crystal & space group & system & method & remark & result \\
\hline
tetragonal Mn₃Fe₃Co₂Ni₄ & P4mm, #99 & - & r2SCAN & - & N(E) within ~0.4 eV of EF 0.805 states/eV per atom; DOS spin polarization near EF -20.33 %; maximum spin magnetic moment on a single atom 3.409 μ_B \\
hexagonal ordered Zr₂CSi₀.₅Sn₀.₅ & P-6m2, #187 & - & r²SCAN+rVV10 & - & N(E) within ~0.4 eV of EF 0.354 states/eV per atom \\
triclinic Sn₃Ge₄Si₅ & P1, #1 & - & rev-vdW-DF2 & - & N(E) within ~0.4 eV of EF 0.091 states/eV per atom \\
hexagonal Ca₃Sn & P6₃/mmc, #194 & neutral Ca-on-Sn antisite defect (CaSn), 24-atom cell & PBEsol & - & N(E) within ~0.4 eV of EF 0.724 states/eV per atom \\
tetragonal Nb₃ZnMg₂ & P4/mmm, #123 & - & r2SCAN & - & N(E) within ~0.4 eV of EF 0.654 states/eV per atom \\
orthorhombic Ni₆CuAl₅ & Immm, #71 & - & HSE06 & - & N(E) within ~0.4 eV of EF 0.353 states/eV per atom \\
monoclinic HfZrTiPtAu₂Al₃ & Pm, #6 & - & PBEsol & - & N(E) within ~0.4 eV of EF 0.497 states/eV per atom; mixing enthalpy with respect to Amm2 HfZr₂PtAu₂Al₃ and Amm2 HfTi₂PtAu₂Al₃ 1.297 meV per atom \\
monoclinic Sc₄Ag₂HgAl & C2/m, #12 & - & HSE06 & - & N(E) within ~0.4 eV of EF 0.526 states/eV per atom \\
Zr₂TaSe₆ & - & freestanding sheet & mTASK & - & N(E) within ~0.4 eV of EF 0.374 states/eV per atom \\
tetragonal CaLa₂CBi & P4/mmm, #123 & C-site B (BC), 25% B & HSE06 & - & N(E) within ~0.4 eV of EF 0.391 states/eV per atom \\
Ag2CuSn & P4/mmm & neutral Cu-on-Sn antisite, 32-atom cell & rVV10 & - & N(E) within ~0.4 eV of EF 0.291 states/eV per atom \\
RhAgF6 & R-3 & Sb substituting for Ag, 1 in 4 & HSE06 & - & N(E) within ~0.4 eV of EF 0.062 states/eV per atom; DOS spin polarization near EF -99.85 %; total spin moment ms of the cell 6 μ_B; maximum spin magnetic moment on a single atom 0.663 μ_B \\
Ti2V2C3N & R-3m & Fe substituting for V, 1 in 8 & LDA & - & N(E) within ~0.4 eV of EF 0.416 states/eV per atom \\
tetragonal Nb₃Cr₅N₄ & P4mm, #99 & Cr-site vanadium (site 2 of 5), 1 in 20 & r2SCAN & doubtful & N(E) within ~0.4 eV of EF 0.313 states/eV per atom; DOS spin polarization near EF -13.97 %; total spin moment ms of the cell 5.991 μ_B; maximum spin magnetic moment on a single atom 2.496 μ_B \\
cubic MgNbIrNi & F-43m, #216 & Ir-site Ru (RuIr), 1 in 8 & HSE06 & - & N(E) within ~0.4 eV of EF 0.624 states/eV per atom \\
tetragonal PdAgZn₂ & P4/mmm, #123 & Pd-site Au (AuPd), 1 in 8 & PBEsol & - & N(E) within ~0.4 eV of EF 0.321 states/eV per atom \\